Computed values

Nb at the bcc Mo Σ9 (114)[1-10] symmetric tilt GB, Mo-site substitution, d = 2.9 Å from the GB plane, GB area per solute 0.84 nm² | r²SCAN (remark: this method missed its lab check) | E_seg relative to a substitutional site in bulk Mo (negative if bound): 0.05 eV